DFT results

the reaction Ru(hfac)2(CO)2* → Ru(CF3C(O)CC(CF3)O)(hfac)(CO)2* + H* on Ru(0001), hfac: hexafluoroacetylacetonate; harmonic transition-state theory on rev-vdW-DF2 (remark: this method missed its lab check on barriers); log10 of the forward rate constant in s⁻¹ at 200 °C: 2.4; log10 of the forward rate constant in s⁻¹ at 300 °C: 4.3; log10 of the forward rate constant in s⁻¹ at 400 °C: 5.7; log10 of the reverse reaction rate per site in s⁻¹ at unit coverages and 300 °C: -7.2; log10 of the reaction probability per gas-surface collision at 300 °C: 0.0
the reaction MoF6* + AlH2* → MoF5* + AlH2F* on Mo(110); harmonic transition-state theory on optB88-vdW//rev-vdW-DF2 (remark: the same calculation in rev-vdW-DF2 missed its lab check on barriers; an adsorbed state has a lower form, perhaps behind a barrier; a lower path, on which other bonds change too, may exist; only an estimate, as no saddle converged); log10 k_fwd (s⁻¹ per site, unit coverages) at 200 °C: 10.0; log10 k_fwd (s⁻¹ per site, unit coverages) at 300 °C: 10.4; log10 k_fwd (s⁻¹ per site, unit coverages) at 400 °C: 10.6
reaction HiPr-amd* → iPr-amd* + H* on Ni/Si-terminated NiSi(111), HiPr-amd: N,N'-diisopropylacetamidine, iPr-amd: N,N'-diisopropylacetamidinate; harmonic transition-state theory on rev-vdW-DF2 (remark: this method missed its lab check on barriers); log10 of the forward rate constant in s⁻¹ at 200 °C: 8.5; log10 of the forward rate constant in s⁻¹ at 300 °C: 9.3; log10 of the forward rate constant in s⁻¹ at 400 °C: 9.9; log10 of the reverse reaction rate per site in s⁻¹ at unit coverages and 300 °C: 4.6; log10 of the reaction probability per gas-surface collision at 300 °C: 0.0
dissociation of adsorbed CF2C(O)O into adsorbed CFC(O)O and F on Ir(111); harmonic transition-state theory on r2SCAN+rVV10//rev-vdW-DF2 (remark: the same calculation in rev-vdW-DF2 missed its lab check on barriers); log10 of the forward rate constant in s⁻¹ at 200 °C: 7.2; log10 of the forward rate constant in s⁻¹ at 300 °C: 8.3; log10 of the forward rate constant in s⁻¹ at 400 °C: 9.0; log10 of the reverse reaction rate per site in s⁻¹ at unit coverages and 300 °C: 7.8
the reaction Rh(CH2CHCH2)3* → Rh(CH2CHCH2)2(CH2CHCH)* + H* on Rh(111) precovered with 12.7 H per nm², 1.57 nm² cell; harmonic transition-state theory on r2SCAN+rVV10//rev-vdW-DF2 (remark: the same calculation in rev-vdW-DF2 missed its lab check on clean surfaces' barriers; the slab's lower magnetic state isn't used; may be too fast, as any rise to the separated fragments isn't counted); log10 of the forward rate constant in s⁻¹ at 200 °C: 7.3; log10 of the forward rate constant in s⁻¹ at 300 °C: 8.2; log10 of the forward rate constant in s⁻¹ at 400 °C: 8.9